First-principles data

HSE06+D3 predicts that Bi2S5Si (P-1) has a computed Eg of 2.25 eV.
r2SCAN+U predicts that Ni3O4 (C2/m) has a computed Eg of 0.00 eV.
HSE06 predicts that I2Te2Th (P-1) has a computed Eg of 2.02 eV.
r2SCAN predicts that CGaTiV (P-3m1) has a computed Eg of 0.00 eV.
r2SCAN gives GeIr6 (P63/mmc) a computed Eg of 0.00 eV.
r2SCAN+rVV10 gives HfLaO6Sb (Pna21) a computed Eg of 4.33 eV.
HSE06 gives N2TeZr2 (P63/mmc) a computed Eg of 0.00 eV.
HSE06 predicts that TiWO4 (C2/m) (remark: without spin-orbit coupling) has a computed Eg of 0.00 eV.